Simulation summary

* CuInP2S6-type monolayer of CuBiP2Se6 at the transition state of uniform reversal with its dipole like the polar form's, upward-polarized state, vertical D/ε0 field applied, sign positive up, ionic positions fixed: DFT-PBEsol (remark: not checked against measurements) energy relative to its polar form at -2 V/nm 30.42 meV per 10-atom cell, energy relative to its polar form at -1 V/nm 33.47 meV per 10-atom cell, energy relative to its polar form at -0.4 V/nm 35.35 meV per 10-atom cell, energy relative to its polar form at 0 V/nm 36.62 meV per 10-atom cell, energy relative to its polar form at 0.4 V/nm 37.90 meV per 10-atom cell, energy relative to its polar form at 1 V/nm 39.85 meV per 10-atom cell